{"compound": "monoclinic In₂La₂Mg", "space_group": "No. 12", "method": "DFT-r2SCAN", "average net Bader charge per La atom [e]": 1.25, "average net Bader charge per Mg atom [e]": 1.24, "average net Bader charge per In atom [e]": -1.87}
{"compound": "hexagonal Al₃Hf₂Mg", "space_group": "No. 194", "method": "DFT-r2SCAN", "average net Bader charge per Mg atom [e]": 1.52, "average net Bader charge per Hf atom [e]": 0.71, "average net Bader charge per Al atom [e]": -0.98}
{"compound": "monoclinic PtSTe", "space_group": "No. 12", "method": "r2SCAN+rVV10", "average net Bader charge per Pt atom [e]": -0.01, "average net Bader charge per Te atom [e]": 0.42, "average net Bader charge per S atom [e]": -0.41}
{"compound": "cubic Bi₅Se₈", "space_group": "No. 216", "method": "r2SCAN+rVV10", "average net Bader charge per Bi atom [e]": 1.14, "average net Bader charge per Se atom [e]": -0.71}
{"compound": "K5HBr4", "space_group": "I4/mmm", "method": "r2SCAN+rVV10", "average net Bader charge per K atom [e]": 0.83, "average net Bader charge per H atom [e]": -0.81, "average net Bader charge per Br atom [e]": -0.84}
{"compound": "triclinic AgBF₆Rb₂", "space_group": "No. 1", "method": "DFT-r2SCAN", "average net Bader charge per Rb atom [e]": 0.91, "average net Bader charge per Ag atom [e]": 0.71, "average net Bader charge per B atom [e]": 2.52, "average net Bader charge per F atom [e]": -0.84}
{"compound": "C24H32Cl2N8O2Pt", "space_group": "P-1", "method": "r2SCAN+rVV10", "average net Bader charge per N atom [e]": -0.84, "average net Bader charge per H atom [e]": 0.13, "average net Bader charge per Pt atom [e]": 0.70, "average net Bader charge per C atom [e]": 0.20, "average net Bader charge per O atom [e]": -0.83, "average net Bader charge per Cl atom [e]": -0.55}
{"compound": "tetragonal IrMnZn₂", "space_group": "No. 139", "method": "DFT-r2SCAN", "average net Bader charge per Mn atom [e]": 0.80, "average net Bader charge per Ir atom [e]": -1.25, "average net Bader charge per Zn atom [e]": 0.22}